K3Cl2Br [P-3m1] / DFT-PBEsol / lowest optical phonon at the zone centre (negative if imaginary): 65.17 cm⁻¹
In$_4$PBi$_3$ [P-43m] / PET-OMat-S (machine-learned potential) / lowest optical phonon at the zone centre (negative if imaginary): 23.26 cm⁻¹
CsCl-type MnRh, under biaxial strain of +2.4% in the (110) plane, other dimensions fixed / HSEsol / lowest optical phonon at the zone centre (negative if imaginary): 206.3 cm⁻¹
ordered HfS$_{1.25}$Te$_{0.75}$ [P3m1], at the lattice parameters of Ti$_4$S$_5$Te$_3$ / r2SCAN+rVV10 / lowest optical phonon at the zone centre (negative if imaginary): 16.06 cm⁻¹
ordered AlP$_{0.75}$As$_{0.25}$ [P-4m2], biaxially strained by -1% in the (001) plane / GFN1-xTB (tight binding) / lowest optical phonon at the zone centre (negative if imaginary): 73.29 cm⁻¹
indium gallium aluminum nitride (InGaAlN$_3$) [P3m1] / DFT-r2SCAN / lowest optical phonon at the zone centre (negative if imaginary): 96.45 cm⁻¹ / mean lattice thermal conductivity at 300 K: 66.63 W/(m K) / lattice thermal conductivity across the c axis at 300 K: 78.95 W/(m K) / lattice thermal conductivity along the c axis at 300 K: 41.98 W/(m K) / mean lattice thermal conductivity at 300 K with a single isotope of each element: 68.37 W/(m K)
Ru-Rh-Al compound Ru$_3$RhAl$_4$ [Pmmm] / MACE-MPA-0 (machine-learned potential) / lowest optical phonon at the zone centre (negative if imaginary): 108.7 cm⁻¹
zirconium titanium tungsten carbide (Zr$_2$Ti$_3$WC$_6$) [P4/mmm] / DFT-PBEsol / lowest optical phonon at the zone centre (negative if imaginary): 97.47 cm⁻¹